Computed values

H-covered Si(001)-2×1, band of the scissor of BH2 bonded to Ge and Si (one mode per cell) at the reacting site after the step BH3(g) + H* → BH2* + H2(g) (at a surface Ge atom next to Si), 2.4 nm² cell
functional: GGA-PBEsol
remark: the product may have lower forms
band position (harmonic approximation): 1022 cm-1

quartz (silicon(IV) oxide) [P3221], F(O)-B(Si) pair, charge 0, C1 symmetry, local vibrational mode: the 3rd highest of 5, in a phonon gap
functional: HSE06 at r²SCAN's lattice
remark: its lab check passed, but had no case like this
harmonic wavenumber ν̃: 944 cm-1

hydroxylated m-HfO2(-111) (2.3 terminal OH and 2.3 μ-OH per nm²), band of the bend of OH bonded to Hf and Zn (the lower in wavenumber of 2 such; one mode per cell) at the reacting site after the step O-H* + ZnEt2 → O-ZnEt* + C2H6, supercell cross-section 1.3 nm²
functional: GGA-PBEsol
remark: such values missed their lab check in r2SCAN+rVV10; the product may have lower forms
band position (harmonic approximation): 538 cm-1

β-Si3N4 [P63/m], C on N's site next to interstitial O, charge +2, C1 symmetry, local vibrational mode: the 2nd highest of 2, in a phonon gap
functional: PBEsol at r²SCAN's lattice
remark: its lab check passed, but had no case like this; may lie within the host's longitudinal optical band
harmonic wavenumber ν̃: 749 cm-1